Calculated properties

- tetragonal Y2Mg2In in I4/mmm, No. 139, wavelength: 250, thickness: 10: DFT (r2SCAN) lowest principal plasma energy 2.92 eV, first plasmon energy 12.02 eV, L* value 81, spectral width of the hyperbolic region 0.00 eV
- rhombohedral Li3MgPt2Ge2 in R3m, No. 160: DFT (r2SCAN) lowest principal plasma energy 6.80 eV, flat-surface absorptance averaged over the solar spectrum 27 %, plasmonic quality factor −ε1/ε2 at 633 nm 3.03, power reflection coefficient at 633 nm 83 %, luminous transmittance in daylight (10 nm film) 74 %
- tetragonal Na2Li2Cu4S5 in I-4m2, No. 119: DFT (r2SCAN) lowest principal plasma energy 0.77 eV, flat-surface absorptance averaged over the solar spectrum 68 %, ωp,mid/ωp,max (principal values) 1
- orthorhombic YRu2SiC in Cmcm, No. 63, wavelength: 633, thickness: 10: DFT-PBEsol lowest principal plasma energy 2.79 eV, ωp,mid/ωp,max (principal values) 0.82, power reflection coefficient at 633 nm 49 %, plasmonic quality factor −ε1/ε2 at 633 nm 0.00, L* value 76, a* -1
- monoclinic Ba2AcNb7O17 in P2/m, No. 10, wavelength: 555, thickness: 200: DFT (r2SCAN) lowest principal plasma energy 0.64 eV, ωp,mid/ωp,max (principal values) 0.49, power reflection coefficient at 555 nm 16 %, plasmonic quality factor −ε1/ε2 at 555 nm 0.00, L* value 47, a* 0.00
- hexagonal Li2IrSi3 in P63/mmc, No. 194: DFT (r2SCAN) lowest principal plasma energy 3.93 eV, flat-surface absorptance averaged over the solar spectrum 53 %, plasmonic quality factor −ε1/ε2 at 250 nm 0.04, power reflection coefficient at 250 nm 44 %, luminous transmittance in daylight (10 nm film) 25 %
- tetragonal Ni3GaAl3Si2 in I-4m2, No. 119: DFT (r2SCAN) lowest principal plasma energy 6.47 eV, flat-surface absorptance averaged over the solar spectrum 31 %, plasmonic quality factor −ε1/ε2 at 633 nm 1.35, power reflection coefficient at 633 nm 62 %, luminous transmittance in daylight (10 nm film) 59 %
- hexagonal Ca2PtCuP2 in P-6m2, No. 187: r²SCAN+rVV10 lowest principal plasma energy 0.76 eV, flat-surface absorptance averaged over the solar spectrum 55 %, plasmonic quality factor −ε1/ε2 at 633 nm 0.00, power reflection coefficient at 633 nm 37 %
- hexagonal Li2IrPt in P-6m2, No. 187, wavelength: 633, thickness: 10: r²SCAN+rVV10 lowest principal plasma energy 0.76 eV, first plasmon energy 10.20 eV, width of the transparency window above the lowest plasmon 0.00 eV, power reflection coefficient at 633 nm 50 %, plasmonic quality factor −ε1/ε2 at 633 nm 0.01, L* value 78
- tetragonal BaCuBiAs in I4/mmm, No. 139, wavelength: 555, thickness: 10: DFT (r2SCAN) lowest principal plasma energy 0.77 eV, ωp,mid/ωp,max (principal values) 1, width of the transparency window above the lowest plasmon 0.00 eV, power reflection coefficient at 555 nm 36 %, plasmonic quality factor −ε1/ε2 at 555 nm 0.00, L* value 67
- trigonal AuSb8 in P-3m1, No. 164, wavelength: 633, thickness: 10: DFT-PBEsol lowest principal plasma energy 3.56 eV, ωp,mid/ωp,max (principal values) 1, power reflection coefficient at 633 nm 83 %, plasmonic quality factor −ε1/ε2 at 633 nm 1.30, L* value 93, a* 0.00
- orthorhombic Li12Cu5Cl9 in Amm2, No. 38, wavelength: 729, thickness: 10: DFT (r2SCAN) lowest principal plasma energy 0.00 eV, ωp,mid/ωp,max (principal values) 0.98, width of the transparency window above the lowest plasmon 0.00 eV, power reflection coefficient at 729 nm 40 %, plasmonic quality factor −ε1/ε2 at 729 nm 0.00, L* value 64
- tetragonal CaScIr5P2 in P4/mmm, No. 123, wavelength: 450, thickness: 10: DFT-PBEsol lowest principal plasma energy 3.50 eV, power reflection coefficient at 450 nm 53 %, plasmonic quality factor −ε1/ε2 at 450 nm 0.00, L* value 78, a* 1, colour coordinate b* 0.00
- monoclinic LiInI in C2/m, No. 12: r²SCAN+rVV10 lowest principal plasma energy 0.04 eV, flat-surface absorptance averaged over the solar spectrum 36 %, plasmonic quality factor −ε1/ε2 at 633 nm 1.51, power reflection coefficient at 633 nm 66 %, reflectance difference between polarizations at 633 nm 64 points, luminous transmittance in daylight (10 nm film) 81 %
- cubic ScMgPt2 in Fm-3m, No. 225, wavelength: 633, thickness: 10: DFT-PBEsol lowest principal plasma energy 7.40 eV, ωp,mid/ωp,max (principal values) 1, power reflection coefficient at 633 nm 73 %, plasmonic quality factor −ε1/ε2 at 633 nm 1.67, L* value 78, a* 11
- tetragonal NaBe2As2 in I4/mmm, No. 139, wavelength: 633, thickness: 10: DFT-PBEsol lowest principal plasma energy 0.54 eV, ωp,mid/ωp,max (principal values) 1, width of the transparency window above the lowest plasmon 1.01 eV, power reflection coefficient at 633 nm 67 %, plasmonic quality factor −ε1/ε2 at 633 nm 0.00, L* value 73
- trigonal Li4Mg2Pd3Si3 in P3m1, No. 156: DFT (r2SCAN) lowest principal plasma energy 5.69 eV, flat-surface absorptance averaged over the solar spectrum 27 %, plasmonic quality factor −ε1/ε2 at 633 nm 3.91, power reflection coefficient at 633 nm 85 %, luminous transmittance in daylight (10 nm film) 83 %
- trigonal TiNbB2Cl2 in P3m1, No. 156, wavelength: 633, thickness: 10: DFT-PBEsol lowest principal plasma energy 0.80 eV, power reflection coefficient at 633 nm 48 %, plasmonic quality factor −ε1/ε2 at 633 nm 0.00, L* value 66, a* 9, colour coordinate b* 8
- shandite-type Pd3Tl2S2: r²SCAN+rVV10 lowest principal plasma energy 2.85 eV
- tetragonal SrMg2Cd2 in I4/mmm, No. 139, wavelength: 282, thickness: 10: r²SCAN+rVV10 lowest principal plasma energy 6.26 eV, power reflection coefficient at 282 nm 56 %, plasmonic quality factor −ε1/ε2 at 282 nm 1.09, L* value 86, a* -3, colour coordinate b* 11
- RbSrBi2O6 in Fm-3m, wavelength: 633, thickness: 10: DFT-PBE lowest principal plasma energy 3.70 eV, width of the transparency window above the lowest plasmon 0.00 eV, power reflection coefficient at 633 nm 12 %, plasmonic quality factor −ε1/ε2 at 633 nm 0.00, L* value 42, a* -1
- Cs2Pd3Bi3 in P-6m2, wavelength: 633, thickness: 10: r²SCAN+rVV10 lowest principal plasma energy 1.31 eV, width of the transparency window above the lowest plasmon 0.00 eV, power reflection coefficient at 633 nm 42 %, plasmonic quality factor −ε1/ε2 at 633 nm 0.00, L* value 66, a* 8
- orthorhombic TiSBr in Pmmn, No. 59: DFT (r2SCAN) lowest principal plasma energy 0.31 eV, flat-surface absorptance averaged over the solar spectrum 63 %, plasmonic quality factor −ε1/ε2 at 633 nm 0.00, power reflection coefficient at 633 nm 25 %, luminous transmittance in daylight (10 nm film) 51 %, reflectance difference between polarizations at 633 nm 13 points
- orthorhombic NaW2O2Br6 in Immm, No. 71: r²SCAN+rVV10 lowest principal plasma energy 0.06 eV, flat-surface absorptance averaged over the solar spectrum 74 %, plasmonic quality factor −ε1/ε2 at 633 nm 0.00, power reflection coefficient at 633 nm 22 %